Simulation summary

[r2SCAN's bands fitted to HSE06's (with spin-orbit coupling)] tetragonal MgAg₂SiS₄ (I-42m, tetragonal): band gap of the bands used, in HSE06 with spin-orbit coupling = 2.63 eV
[r2SCAN's bands fitted to HSE06's (with spin-orbit coupling)] orthorhombic Y₂TeS₂ (Immm, orthorhombic): band gap of the bands used, in HSE06 with spin-orbit coupling = 2.46 eV
[r2SCAN's bands fitted to HSE06's (with spin-orbit coupling)] orthorhombic ZnCu₂SiTe₂Se₂ (Fmm2, orthorhombic): band gap of the bands used, in HSE06 with spin-orbit coupling = 0.86 eV
[r2SCAN's bands fitted to HSE06's (with spin-orbit coupling)] tetragonal Al₂BiAs (aluminum bismuth arsenide) (I-42d, tetragonal): band gap of the bands used, in HSE06 with spin-orbit coupling = 1.08 eV
[r2SCAN's bands fitted to HSE06's (with spin-orbit coupling)] orthorhombic InMg₂PN₄ (Pmn2₁, orthorhombic): band gap of the bands used, in HSE06 with spin-orbit coupling = 3.23 eV
[r2SCAN's bands fitted to HSE06's (with spin-orbit coupling)] Sr2P2Se6 (P21/c): band gap of the bands used, in HSE06 with spin-orbit coupling = 3.16 eV
[r2SCAN's bands fitted to HSE06's (with spin-orbit coupling)] rhombohedral BiSbTe₃ (R3m, rhombohedral): band gap of the bands used, in HSE06 with spin-orbit coupling = 0.07 eV
[r2SCAN's bands fitted to HSE06's (with spin-orbit coupling)] rhombohedral KZn₄P₃ (potassium zinc phosphide) (R-3m, rhombohedral): band gap of the bands used, in HSE06 with spin-orbit coupling = 1.14 eV
[r2SCAN's bands fitted to HSE06's (with spin-orbit coupling)] K2NiF4-type SnBa₂O₄: band gap of the bands used, in HSE06 with spin-orbit coupling = 4.37 eV
[r2SCAN's bands fitted to HSE06's (with spin-orbit coupling)] AgZn2InTe4 (I-4), temperature: 900, bands: hse06, carriers: electrons, doping: 19: band gap of the bands used, in HSE06 with spin-orbit coupling = 1.04 eV
[r2SCAN's bands fitted to HSE06's (with spin-orbit coupling)] tetradymite (Bi₂Te₂S) (R-3m, rhombohedral): band gap of the bands used, in HSE06 with spin-orbit coupling = 0.11 eV
[r2SCAN's bands fitted to HSE06's (with spin-orbit coupling)] orthorhombic Cd₃SeS₂ (Fdd2, orthorhombic): band gap of the bands used, in HSE06 with spin-orbit coupling = 1.83 eV
[r2SCAN's bands fitted to HSE06's (with spin-orbit coupling)] chalcopyrite ZnSiAs2 (I-42d): band gap of the bands used, in HSE06 with spin-orbit coupling = 1.70 eV
[r2SCAN's bands fitted to HSE06's (with spin-orbit coupling)] tetragonal MgCuAgSiTe₄ (I-4, tetragonal): band gap of the bands used, in HSE06 with spin-orbit coupling = 1.44 eV
[r2SCAN's bands fitted to HSE06's (with spin-orbit coupling)] tetragonal CdZn₃S₄ (cadmium zinc sulfide) (I-42m, tetragonal), temperature: 900, bands: hse06, carriers: holes, doping: 19: band gap of the bands used, in HSE06 with spin-orbit coupling = 2.97 eV
[r2SCAN's bands fitted to HSE06's (with spin-orbit coupling)] NaBiGeTe3 (P3m1): band gap of the bands used, in HSE06 with spin-orbit coupling = 0.37 eV